| Crystal | Space group | Functional | Result |
|---|---|---|---|
| Cs2CrSnBr6 | P4/mmm | r2SCAN+rVV10 | energy of formation -1.39 eV per atom |
| LiAlI<sub>4</sub> | Pc | r2SCAN+rVV10 | density 3.92 g/cm³; energy above competing phases 8 meV/atom; cohesive energy 2.84 eV/atom |